DFT results

[r2SCAN meta-GGA] amorphous In-Ga-O with In:Ga = 1:2, O atom (bonded to 3 In and 1 Ga; 3.68 Å from the defect) at an O vacancy holding two H (charge +2; as one H on metal and a hydroxyl; the missing O was bonded to 3 Ga; nearest metals Ga at 1.8 Å, Ga at 2.3 Å, Ga at 2.7 Å, Ga at 3.0 Å and Ga at 3.0 Å) (remark: not checked against measurements; a learned potential made the glass; without the cell's charged background, about 0.2 eV higher per unit of positive charge; with the core hole its sign may differ): initial-state O 1s binding-energy shift (relative to its element's mean in the defect-free film) = 0.11 eV, initial-state O 1s binding-energy shift (relative to the same atom without the defect) = 0.07 eV
[r2SCAN meta-GGA] a-InGaZnO4 at a low density of 4.75 g/cm³, O atom (neighbours Ga at 1.88 Å (which has 4 O), In at 2.07 Å (5 O), In at 2.12 Å (5 O); 2.76 Å from the defect) at an O vacancy with one H 4.1 Å away (charge +1; as H on metal; the missing O was bonded to 2 Ga and 1 Zn; the metals nearest to the vacant site are Zn at 2.0 Å, Ga at 2.5 Å, Ga at 3.3 Å, In at 3.6 Å and In at 3.7 Å) (remark: not checked against measurements; a learned potential made the glass; includes a lasting rearrangement of the glass; without the cell's charged background, about 0.2 eV higher per unit of positive charge; with the core hole its sign may differ): initial-state O 1s binding-energy shift (relative to its element's mean in the defect-free film) = 0.22 eV, initial-state O 1s binding-energy shift (relative to the same atom without the defect) = -0.56 eV